Simulation summary

We ran r²SCAN+rVV10 on LiLaSiS4 [Ama2] and found that its total magnetic moment per atom is 0.0 μB/atom.
When Au2(SO4)3 [P-1] is calculated with r²SCAN+rVV10, the total magnetic moment per atom is 0.0 μB/atom.
When Cu3ZnScTe4 [P-43m] is calculated with r²SCAN+rVV10, the total magnetic moment per atom is 0.0 μB/atom.
We ran DFT (r2SCAN) on LaRe4Ge2 [P4_2/mnm] and found that its total magnetic moment per atom is 0.0 μB/atom.
We ran DFT (r2SCAN) on TiTc3 [Fm-3m] and found that its total magnetic moment per atom is 0.0 μB/atom.
We ran DFT (r2SCAN) on LaSc5Zn6 [P4/mmm] and found that its total magnetic moment per atom is 0.0 μB/atom.
When NaBePO4 [R3c] is calculated with r²SCAN+rVV10, the total magnetic moment per atom is 0.0 μB/atom.
We ran r²SCAN+rVV10 on Th2ReTcAl2 [C2/m] and found that its total magnetic moment per atom is 0.0 μB/atom.
When KScBrCl2 [Cmcm] is calculated with r²SCAN+rVV10, the total magnetic moment per atom is 0.0 μB/atom.
We ran DFT (r2SCAN) on Na8HfMo6O24 [P2_1/c] and found that its total magnetic moment per atom is 0.0 μB/atom.
We ran DFT (r2SCAN) on BiSbS2I2 [Pm] and found that its total magnetic moment per atom is 0.0 μB/atom.
We ran r²SCAN+rVV10 on Pb2I3Br [Pmn21] and found that its total magnetic moment per atom is 0.0 μB/atom.
We ran r²SCAN+rVV10 on KMg2BiTe [I4mm] and found that its total magnetic moment per atom is 0.0 μB/atom.
We ran DFT (r2SCAN) on CaRu2Ge2 [I4/mmm] and found that its total magnetic moment per atom is 0.0 μB/atom.
When BaCdSbH [P-3m1] is calculated with DFT (r2SCAN), the total magnetic moment per atom is 0.0 μB/atom.
We ran r²SCAN+rVV10 on Na2LiAlF6 [P-1] and found that its total magnetic moment per atom is 0.0 μB/atom.
When NaB2N2 [Pmc2_1] is calculated with r²SCAN+rVV10, the total magnetic moment per atom is 0.0 μB/atom.
When CaHAsO4·2H2O [Cc] is calculated with r²SCAN+rVV10, the total magnetic moment per atom is 0.0 μB/atom.
When MgNbPt [F-43m] is calculated with DFT (r2SCAN), the total magnetic moment per atom is 0.0 μB/atom.
We ran DFT (r2SCAN) on La6BiO6(SeO3)2(OH)Se2 [P1] and found that its total magnetic moment per atom is 0.0 μB/atom.
We ran rev-vdW-DF2 on TlF [Fm-3m] and found that its total magnetic moment per atom is 0.0 μB/atom.
When NaOH [P4/nmm] is calculated with rev-vdW-DF2, the total magnetic moment per atom is 0.0 μB/atom.
We ran DFT (r2SCAN) on ScRhPd2H2 [C2] and found that its total magnetic moment per atom is 0.0 μB/atom.
When Lu2H2OI2 [P3m1] is calculated with r²SCAN+D3, the total magnetic moment per atom is 0.0 μB/atom.
We ran DFT (r2SCAN) on Li4Cd5V8O27 [P3] and found that its total magnetic moment per atom is 0.0 μB/atom.
We ran r²SCAN+rVV10 on Rb2TlSbI6 [P-1] and found that its total magnetic moment per atom is 0.0 μB/atom.
We ran r²SCAN+rVV10 on CdMoTeO6 [P-42_1m] and found that its total magnetic moment per atom is 0.0 μB/atom.
When Na5Li4Ta3S12 [I-42m] is calculated with DFT (r2SCAN), the total magnetic moment per atom is 0.0 μB/atom.
We ran hybrid DFT (HSE06) on BaPbAl4O8 [Imm2] and found that its total magnetic moment per atom is 0.0 μB/atom.
When In5Sn3 [P2_1/m] is calculated with DFT (r2SCAN), the total magnetic moment per atom is 0.0 μB/atom.
We ran r²SCAN+rVV10 on Rb2ZrSnTe4 [Ama2] and found that its total magnetic moment per atom is 0.0 μB/atom.
When Na3Br [P4/nmm] is calculated with r²SCAN+rVV10, the total magnetic moment per atom is 0.0 μB/atom.